DFT results

Calculations on the junction between InGaP (In fraction 0.25) and AlAsP (P fraction 0.25), pseudomorphic on In0.0625Ga0.9375As(001) with HSE06 + SOC yield a conduction band offset ΔE_c (positive if lower in In0.25Ga0.75P) of -0.214 eV, a valence band offset ΔE_v (positive if lower in AlAs0.75P0.25) of 0.273 eV, a calculated band gap of In0.25Ga0.75P of 1.838 eV and a calculated band gap of AlAs0.75P0.25 of 1.897 eV.

Calculations on the crystalline TaTl/a-ZrO2 interface with r2SCAN with HSE06 band edges (remark: a learned potential made the glass; doubtful) yield an E_F − E_v at the interface of 3.977 eV.

With DFT (r2SCAN), we obtain for Ca2N on top of 4H-SiC(0001) an interface energy per unit area of 1.74 J m⁻².

With r2SCAN+rVV10, we obtain for CoGa(110) (Pm-3m) on a NiAl(110) (Pm-3m) substrate a work per unit area to separate the interface into two free surfaces of 3.90 J m⁻², a shortest interatomic distance across the interface of 2.44 Å and a contact potential difference Φ(CoGa) − Φ(NiAl) of 0.13 eV.

Calculations on the RuZn/a-Al2O3 interface with DFT (r2SCAN) (remark: a learned potential made the glass; this method failed a lab check: effective work function on HfO₂) yield an effective work function (EWF) of 3.856 eV.

Calculations on the NbV/a-ZrO2 interface with DFT (r2SCAN) (remark: a learned potential made the glass; this method failed a lab check: effective work function on HfO₂) yield an effective work function (EWF) of 3.867 eV.

With r2SCAN with hybrid band edges, we obtain for GaN covered by a-Hf0.8La0.2O1.9 (remark: a learned potential made the glass; this method failed a lab check: barrier for electrons) a conduction band offset ΔE_c (positive if lower in GaN) of 1.919 eV.

Calculations on YSi on top of diamond(111) with r2SCAN with HSE06 band edges (remark: this method failed its lab check) yield an E_c − E_F at the interface of 4.01 eV and an E_F − E_v at the interface of 1.28 eV.

With r2SCAN+rVV10 with HSE06 band edges, we obtain for an Ir(001) coating on TiO2-terminated SrTiO3(001) (cubic perovskite structure) an E_c − E_F at the interface of 0.79 eV.

Calculations on the crystalline V3AlN4/a-Al2O3 interface, with 4.5 O/nm² at the interface with DFT (r2SCAN) (remark: a learned potential made the glass; this method failed its lab check) yield an effective work function (EWF) of 5.576 eV.

Calculations on substitutional In on the Si site at the C54-TiSi2(311)/Si(111) interface (at a coverage of 0.43 × 10¹⁴ atoms cm⁻²) with DFT (r2SCAN) (remark: an idealized interface; this method failed its lab check) yield a change in electron barrier height upon doping of 0.02 eV.

Calculations on RuS2(100) (Pa-3) on a CaS(100) (Fm-3m) substrate with r2SCAN+rVV10 with HSE06 band edges yield a valence band offset ΔE_v (positive if lower in CaS) of 0.65 eV and a conduction band offset ΔE_c (positive if lower in CaS) of -1.00 eV.